Calculations on ordered AlSe0.5S0.5 (Pmn21, #31) with DFT (PBE) yield an average volume per atom of 25.4 Å³ per atom.